## amorphous InGaZnO4 of low density (5.53 g/cm³), O atom (bonded to 2 Ga and 1 Zn at 1.86 to 1.96 Å), defect-free, quenched sample 6
HSE06 on r²SCAN geometries results
remark: such values missed their lab check; a learned potential made the glass
¹⁷O quadrupole coupling constant (C_Q): 6.37 MHz